When Na6TiV2F18 in P-3m1, trigonal is calculated with DFT (r2SCAN), the net moment is 0.07 μB per atom.
When Zr6C5N in P-3m1 is calculated with DFT (PBEsol), the density of states within about 0.4 eV of the Fermi level is 0.181 states/eV per atom.
When ZrTiNb2N4 in R3m (-2% biaxial strain in the (0001) plane) is calculated with DFT (PBEsol), the volume is 10.3 Å³ per atom.
We ran SevenNet-l3i5+D3(BJ) (machine-learned potential) on WMoS2Se2 in Pm, monoclinic (+3% uniaxial strain along [100]) and found that its volume is 18.5 Å³ per atom.
When HfNbCN in P4/mmm, tetragonal is calculated with rev-vdW-DF2, the density of states within about 0.2 eV of the Fermi level is 0.367 states/eV per atom and the mean Fermi velocity is 7.680 10⁵ m/s.
When GdPtHgMg in F-43m, cubic (at 4.5 GPa) is calculated with DFT (PBE), the density of states within about 0.2 eV of the Fermi level is 0.588 states/eV per atom, the spin polarisation near the Fermi level is -4.06 % and the largest spin moment on one atom is 6.963 μB.
We ran PBE+D3(BJ) on WNbS3Te in P3m1, trigonal (+0.8% biaxial strain in the (0001) plane) and found that its volume is 19.4 Å³ per atom.
We ran PBE+D3(BJ) on HfVS4 in P-6m2, hexagonal (spins ferromagnetic) and found that its lattice constant a is 3.341 Å, its lattice constant c is 11.75 Å, its density is 5.228 g/cm³ and its mean distance to the nearest neighbour is 2.456 Å.